ωB97M-V without VV10//ωB97X-D3(BJ) gives gaseous InMe2(O2CH) (name: (formato)dimethylindium) a permanent electric dipole moment of 1.38 D. ωB97M-V without VV10//ωB97X-D3(BJ) predicts that gaseous Fe(acac) (name: (acetylacetonato)iron) (remark: a ground state's spin is unsure) has a permanent electric dipole moment of 3.69 D.